Computed values

r²SCAN run on CuGaAl in P4/nmm, (100) surface, 4.1 Å film (remark: doubtful) finished: work function φ = 4.56 eV
r²SCAN run on SrZn3Sb3 in R-3, #148, gallium-for-antimony substitution, 1-in-12 replacement finished: average DOS within approximately ±0.4 eV of the Fermi level = 0.272 states/eV per atom
AM05 run on Zn3Ta2O8 in C2/c, #15, bismuth-for-zinc substitution (site 1 of 2), 1-in-6 replacement (remark: doubtful: it includes the strain energy of another functional's geometry) finished: energy of substitution = 2.92 eV
GGA-PBEsol run on Cs2SnHgBr6 in R-3, (11-20) surface, 12.0 Å film finished: computed Eg = 0.88 eV
GGA-PBEsol run on A15 Nb3Pt, lutetium-for-platinum substitution, 1-in-8 replacement finished: average DOS within approximately ±0.4 eV of the Fermi level = 1.035 states/eV per atom
HSE06+D3(BJ) run on Hf4SnSe9Te in Cm, neutral Sn-on-Hf antisite (site 1 of 4), 30-atom cell finished: computed electronic gap between occupied and empty levels = 0.077 eV
GGA-PBEsol run on TiMo3Se7Te in P1, #1, neutral molybdenum-on-selenium antisite defect (site 2 of 7), 24-atom supercell (remark: doubtful: the cells may differ in a second way, such as a distortion that only some of them made, so their differences needn't come from the stated change) finished: average DOS within approximately ±0.4 eV of the Fermi level = 0.325 states/eV per atom
HSE06 run on Cd4MnS4Se in I-4, #82, (100) face, t_film = 4.6 Å finished: mean nearest-neighbour (NN) spacing = 2.403 Å, film thickness measured between the outermost atomic centers = 3.588 Å, shortest nearest-neighbor distance = 2.360 Å
GGA-PBEsol run on Ca5Mg in P-62m, #189, neutral calcium-on-magnesium antisite defect, 36-atom host supercell, Ca-rich regime finished: formation energy = 0.13 eV
HSE06 run on Rb2PdI6 (rubidium hexaiodopalladate) in Fm-3m, #225, (111) face, t_film = 6.4 Å finished: EA = 5.00 eV
GGA-PBEsol run on HfTa2TiSi2 in Pmc2_1, #26 finished: B0 = 185 GPa
r²SCAN run on ordered Ba0.5Ca0.5As in P-6m2, #187 finished: C44 = 27.26 GPa, isotropic Poisson ratio (VRH) = 0.248, polycrystalline longitudinal sound velocity = 4.215 km/s, S-wave velocity of the polycrystalline material = 2.440 km/s, θD from the mean sound velocity = 255.1 K